compound	case	theory	remark	removal energy (at the easiest site found, with any ligands taken from the surface) [eV]
monolayer MoS2, after replacing 5.7 S per nm² by O	removal of one surface atom as SO2(g), 1.40 nm² cell	RPBE//r²SCAN+rVV10	not checked against measurements; an upper bound	7.07
F-substituted β-Si₃N₄(0001) (6.0 F/nm² and 6.0 NH/nm² before substitution, 2.7 N/nm² removed, 3 F added per N removed)	removal of one surface atom as SiF4(g), surface unit cell of 1.50 nm²	rev-vdW-DF2//r²SCAN+rVV10	not checked against measurements; a rebuilt layer, which a real surface needn't reach; an upper bound; this coverage is unstable against its neighbours, or a lower structure was missed	2.40
initially bare Mo(100), after adsorbing 5.1 N per nm²	removal of one surface atom as Mo(g), 0.79 nm² cell	RPBE//r²SCAN+rVV10	not checked against measurements; an upper bound; r2SCAN+rVV10's magnetism here may be an artefact	6.76
bare Al(110) following bromine adsorption, 6.7 × 10¹⁴ cm⁻² Br added	removal of one surface atom as AlBr3(g), surface unit cell of 0.90 nm²	rev-vdW-DF2//r²SCAN+rVV10	not checked against measurements; an upper bound	1.72